| Compound | Case | Functional | Remark | Result |
|---|---|---|---|---|
| hydroxylated α-cristobalite SiO2(101) (single silanols, 4.9 OH/nm²) | band of the C-C stretch of CH3 bonded to C (mixed with the wag of CH2 bonded to C and Si; one mode per cell) at the reacting site after the step O-H* + Si(nPr)Cl3 → O-Si(nPr)Cl2* + HCl, 1.6 nm² cell | GGA-PBEsol | not checked against measurements; the product may have lower forms; rough, from few k-points | integrated IR absorption intensity per cell, summed over both in-plane polarisations 14 km/mol |
| Si(001)-2×1 with adsorbed H on all spectator sites | band of the Ge-Si stretch of SiH3 bonded to Ge (mixed with the motion of the slab's own bonds; one mode per cell) at the reacting site after the step SiH4(g) → SiH3* + H* (at the two atoms of one dimer (bare Si and bare Ge)), 2.4 nm² cell | rev-vdW-DF2 | not checked against measurements; the product may have lower forms | IR intensity per cell from the dynamic dipole normal to the surface 0.0 km/mol |